First-principles data

PBEsol on r2SCAN geometries predicts that Li replacing Ru at the peak of the γ-surface path for a 1/3[1-100] displacement on (0001) in Ru in P6_3/mmc (remark: not checked against measurements; the reference site may not be converged) has a segregation energy at the site closest to the fault plane (negative = bound) of -0.573 eV. PBEsol on r2SCAN geometries predicts that P substituting for Si at an extrinsic stacking fault (ESF) on (111) in SiC in F-43m (charge +1) (remark: not checked against measurements) has a dopant segregation energy at the site closest to the fault plane, taken from the side of the polar fault with the lower dopant energy, negative values meaning segregation is favored of 0.156 eV and a minimum segregation energy over sites near the planar fault, for the side of the polar fault on which the defect has the lower energy, negative if bound to the fault of 0.027 eV.